First-principles data

revPBE run on Al6NbTi [Cmmm, No. 65], Sn-for-Al substitution (site 2 of 3), 16.7% Sn-doped finished: density of states within about 0.4 eV of the Fermi energy = 0.284 states/eV per atom
HSE06 run on Ge(001) surface [P43212, No. 96], 7.2 Å thick hydrogen-passivated film finished: theoretical band gap = 2.11 eV
PET-MAD-S 1.6 (machine-learned potential) run on α-AgGaO2 [R-3m], (11-20) surface, 6.0 Å film finished: γ_surf = 1.02 J/m^2
HSE06 run on SnPb4Se5(100) surface [I4/mmm, No. 139], slab thickness = 4.3 Å finished: E_vac − E_CBM = 3.08 eV
PBE run on WTaSe4, Sb-for-W substitution in a sheet, 16.7% Sb-doped finished: height difference Δz between the highest and lowest atoms = 3.421 Å, average distance from the dopant site to its 6 nearest neighbors = 2.767 Å, relative variation of the area per atom = 1.822 %
PBE run on SiGe [C2/m], neutral H interstitial, 36-atom cell finished: displacement d_max of the most displaced host atom = 0.444 Å
PBEsol run on Pd2GeSi(010) surface [Pmn21, No. 31], slab thickness = 11.6 Å finished: work function φ = 4.73 eV
optB88-vdW run on GaMg2Li [Fm-3m, No. 225], In-for-Li substitution, 1 out of 8 (remark: doubtful: the k-mesh, or the interpolation on it, may be too coarse) finished: density of states within about 0.4 eV of the Fermi energy = 0.236 states/eV per atom
LDA run on Na2S(110) surface [Fm-3m, No. 225], slab thickness = 11.3 Å finished: γ_surf = 0.48 J/m^2
HSE06@PBE run on GaIn2P2As(010) surface [Imm2, No. 44], slab thickness = 6.1 Å finished: ionization potential (IP) = 5.28 eV
PBEsol run on Ga2AsBr [Pmn21, No. 31] finished: electron band mass = 0.43 m_0
r2SCAN run on delta-TiH2 [Fm-3m] finished: density of states within about 0.4 eV of the Fermi energy = 0.439 states/eV per atom